Computed values

| formula | symmetry | case | theory | result |
|---|---|---|---|---|
| GeC | #166 | +2.4% axial strain in the [0001] direction | PET-OMAD-S (machine-learned potential) | strain energy 10.03 meV/atom; axial stress under uniaxial loading (tensile positive) 9.550 GPa |
| AlB2-type ZrB2 | P6/mmm | +1% biaxial strain in the (10-10) plane | MACE-MPA-0 (machine-learned potential) | strain energy 3.868 meV/atom; half-trace of the in-plane stress tensor (compression negative) 5.906 GPa |
| AlBNAs | #160 | under biaxial strain of -3% in the (0001) plane, other dimensions fixed | revPBE | strain energy 29.84 meV/atom; half-trace of the in-plane stress tensor (compression negative) -13.16 GPa |
| SiGe | #164 | +3.6% axial strain along [0001] at fixed cross-section | MACE-MPA-0 (machine-learned potential) | strain energy 15.49 meV/atom; axial stress under uniaxial loading (tensile positive) 6.037 GPa |
| GaAs (gallium arsenide) | - | (001) biaxial strain, ε = +1.5% | CHGNet 0.3.0+D3(BJ) (machine-learned potential) | strain energy 0.940 meV/atom; half-trace of the in-plane stress tensor (compression negative) 0.536 GPa |
| GeSiC2 | P-4m2 | -1% biaxial strain in the (100) plane | PET-OMat-S+D3(BJ) (machine-learned potential) | strain energy 3.451 meV/atom; half-trace of the in-plane stress tensor (compression negative) -5.062 GPa |
| cubic antiperovskite Na3OCl | - | under biaxial strain of +1.5% in the (001) plane, other dimensions fixed | DFT-PBEsol | strain energy 2.057 meV/atom; half-trace of the in-plane stress tensor (compression negative) 1.254 GPa |
| Ta2Si (tantalum silicide) | #140 | (110) biaxial strain, ε = +2% | PET-OMAD-S (machine-learned potential) | strain energy 12.55 meV/atom; half-trace of the in-plane stress tensor (compression negative) 6.117 GPa |
| 3C-SiC | - | +1% axial strain in the [110] direction | PET-MAD-S 1.6 (machine-learned potential) | strain energy 1.274 meV/atom; axial stress under uniaxial loading (tensile positive) 4.026 GPa |
| GaN (gallium nitride) | - | under biaxial strain of +1.5% in the (0001) plane, other dimensions fixed | GFN1-xTB (tight binding) | strain energy 4.207 meV/atom; half-trace of the in-plane stress tensor (compression negative) 3.338 GPa |
| wurtzite ZnS | - | (0001) biaxial strain, ε = +1.5% | DFT-r2SCAN | strain energy 4.330 meV/atom; half-trace of the in-plane stress tensor (compression negative) 2.430 GPa |
| InAl2PAs2 | #119 | (001) biaxial strain, ε = +1.5% | PET-OMat-S (machine-learned potential) | strain energy 3.122 meV/atom; half-trace of the in-plane stress tensor (compression negative) 1.339 GPa |
| layered LiCoO2 | R-3m | -3% biaxial strain in the (10-10) plane, other dimensions held | PET-OMAD-S+D3(BJ) (machine-learned potential) | strain energy 18.72 meV/atom; half-trace of the in-plane stress tensor (compression negative) -13.63 GPa |
| Ta | #229 | (001) biaxial strain, ε = -1% | spline MEAM (force field) | strain energy 2.745 meV/atom; half-trace of the in-plane stress tensor (compression negative) -2.436 GPa |
| Al2BAs3 | #119 | under biaxial strain of -1.5% in the (110) plane, other dimensions fixed | PBEsol+D3(BJ) | strain energy 5.554 meV/atom; half-trace of the in-plane stress tensor (compression negative) -3.265 GPa |
| B2 AuZn | Pm-3m | +1.6% biaxial strain in the (001) plane, other dimensions held | CHGNet 0.3.0 (machine-learned potential) | strain energy 4.960 meV/atom; half-trace of the in-plane stress tensor (compression negative) 2.929 GPa |
| Ge2Si | #141 | (001) biaxial strain, ε = +2% | optB86b-vdW | strain energy 7.083 meV/atom; half-trace of the in-plane stress tensor (compression negative) 2.444 GPa |
| MgO (magnesium oxide) | - | +1.6% axial strain in the [001] direction | rigid-ion Morse (force field) | strain energy 1.698 meV/atom; axial stress under uniaxial loading (tensile positive) 3.472 GPa |
| wurtzite InN | P63mc | +3.6% biaxial strain in the (0001) plane | PET-OMat-S (machine-learned potential) | strain energy 28.10 meV/atom; half-trace of the in-plane stress tensor (compression negative) 7.444 GPa |
| SiSn | #187 | under biaxial strain of -2.4% in the (0001) plane, other dimensions fixed | TPSS | strain energy 15.71 meV/atom; half-trace of the in-plane stress tensor (compression negative) -3.994 GPa |
| β-cristobalite SiO2 | #122 | (001) biaxial strain, ε = -3% | non-SCC DFTB (tight binding) | strain energy 2.978 meV/atom; half-trace of the in-plane stress tensor (compression negative) -1.138 GPa |
| B2 CoAl | - | (001) biaxial strain, ε = -1.6% | PET-OMat-S (machine-learned potential) | strain energy 4.554 meV/atom; half-trace of the in-plane stress tensor (compression negative) -3.888 GPa |
| wurtzite BP | - | (0001) biaxial strain, ε = +2% | PBE+D3 | strain energy 13.07 meV/atom; half-trace of the in-plane stress tensor (compression negative) 8.425 GPa |
| cubic SrF2 | #225 | under biaxial strain of -2.4% in the (001) plane, other dimensions fixed | PET-OMat-S (machine-learned potential) | strain energy 9.677 meV/atom; half-trace of the in-plane stress tensor (compression negative) -4.081 GPa |
| B2 ScRu | #221 | (001) biaxial strain, ε = +0.5% | PET-MAD-S 1.6 (machine-learned potential) | strain energy 0.758 meV/atom; half-trace of the in-plane stress tensor (compression negative) 1.377 GPa |
| ZnSe (zinc selenide) | - | -2.4% axial strain in the [001] direction | rev-vdW-DF2 | strain energy 1.812 meV/atom; axial stress under uniaxial loading (tensile positive) -0.998 GPa |
| cubic Li3Sb | - | -0.5% axial strain in the [111] direction | DFT-PBEsol | strain energy 0.177 meV/atom; axial stress under uniaxial loading (tensile positive) -0.516 GPa |
| CaMg2Sb2 | P-3m1 | +0.5% biaxial strain in the (0001) plane | PET-OMAD-S+D3(BJ) (machine-learned potential) | strain energy 0.423 meV/atom; half-trace of the in-plane stress tensor (compression negative) 0.506 GPa |
| TiNiSi | F-43m | +1.2% uniaxial strain along [001] | PET-OMat-S (machine-learned potential) | strain energy 1.400 meV/atom; axial stress under uniaxial loading (tensile positive) 2.581 GPa |
| LiF | Fm-3m | +1% biaxial strain in the (111) plane | DFT-PBEsol | strain energy 0.413 meV/atom; half-trace of the in-plane stress tensor (compression negative) 1.690 GPa |
| WC-type NbN | #187 | -1% axial strain in the [11-20] direction | CHGNet 0.3.0 (machine-learned potential) | strain energy 0.501 meV/atom; axial stress under uniaxial loading (tensile positive) -0.965 GPa |
| KTaO3 | Pm-3m | +2% biaxial strain in the (001) plane | DFT-r2SCAN | strain energy 14.77 meV/atom; half-trace of the in-plane stress tensor (compression negative) 9.189 GPa |